At the DFT-PBEsol level, the (110) surface plane of TiNbV [P4/nmm, no. 129] (film thickness 8.9 Å) shows an average DOS within approximately ±0.2 eV of the Fermi level of 1.489 states/eV per atom.
At the DFT (r2SCAN) level, a neutral Y-on-Pt antisite in YRhPt [Imma] (36-atom cell) shows an average outward breathing displacement of the defect's nearest neighbours of -0.002 Å and a largest displacement magnitude among host-lattice atoms of 0.164 Å.
At the rVV10 level, an ultrathin sheet of ScSbSe$_3$ [P2$_1$/m, no. 11] (number of layers: 2) shows a VBM depth below vacuum of 5.51 eV.
At the DFT (r2SCAN) level, the (110) surface plane of baddeleyite-type HfO$_2$ (film thickness 10.8 Å) shows a specific surface energy of 1.60 J m-2.
According to MACE-MPA-0 (machine-learned potential), a Si-for-Al substitution (site 3 of 3) in ScAlN$_2$ [C2/m, no. 12] (1/8 substitution) has a substitution energy E$_{sub}$ of 1.34 eV.
According to DFT (LDA), the (10$\bar{1}$0) surface plane of Mg$_2$Ga [P$\bar{6}$2m, no. 189] (film thickness 13.4 Å) (remark: doubtful: it includes the strain energy of another functional's geometry) has a specific surface energy of 0.88 J m-2.
At the HISS level, a Sc-for-Mo substitution in CaMoO$_4$ [C2/c, no. 15] (1/4 substitution) shows a computed energy gap between occupied and unoccupied states of 0.692 eV, a M$_{tot}$ per cell of 3 Bohr magnetons and a maximum local spin moment of 0.847 Bohr magnetons.
At the hybrid DFT (HSE06) level, a (100) film of MgBiS2Br (about 13 Å thick (on the ordered crystal's own axes), with La for the outermost Bi) shows an electron affinity (EA) of 1.91 eV.
At the DFT (r2SCAN) level, NbTi$_5$C$_6$ [P2/m, no. 10] shows an a-axis lattice constant of 5.331 Å, a length of lattice vector b of 3.083 Å and a unit-cell parameter c of 7.543 Å.
According to DFT (r2SCAN), MgHfZr$_3$N$_5$ [Cm, no. 8] has a D$_{calc}$ of 7.803 g/cc, a ⟨d$_{NN}$⟩ of 2.235 Å, an a-axis lattice constant of 10.13 Å, a length of lattice vector b of 4.522 Å, a unit-cell parameter c of 7.171 Å and an interaxial angle β in the conventional cell of 134.9 deg.
According to SG4, the (010) surface plane of TaNiGe [Pnma, no. 62] (film thickness 5.6 Å) has a workfunction of 4.63 eV.
According to DFT (r2SCAN), Mn$_2$Cr$_3$AlSe$_8$ [R$\bar{3}$m, no. 166] has an electron effective mass of 0.44 m₀.
At the DFT (r2SCAN) level, Se substituting for F in SrCuSF [P4/nmm] (1 in 8) shows a substitution energy E$_{sub}$ of 7.26 eV.
At the hybrid DFT (HSE06) level, a C-for-Si substitution (site 2 of 4) in HfTi$_4$Mo$_3$Si$_8$ [Pmm2, no. 25] (1/16 substitution) shows a substitution energy E$_{sub}$ of 1.43 eV.
At the hybrid DFT (HSE06) level, Bi substituting for Ta in L12 TaRh3 [Pm-3m] (1 in 8) shows a substitution energy E$_{sub}$ of 2.48 eV.
At the DFT-PBEsol level, the (100) surface plane of Ba$_2$Pt$_2$In [C2/c, no. 15] (film thickness 10.1 Å) shows a workfunction of 2.45 eV.